HSE12s predicts that HfTaTi4 (space group C2/m, #12) has a calculated VBM–CBM gap of 0.00 eV. r²SCAN+rVV10 predicts that SnInAsSe (space group P3m1) has a harmonic mean of the directional hole effective masses of 0.188 m_e. PBEsol gives HfZrTa2N4 (space group Pmm2, #25) an average volume per atom of 11.0 Å3/atom. PBEsol+SOC gives HfPt2S6 (space group C2/m, #12) a calculated lowest direct band-gap energy E_dir of 1.170 eV.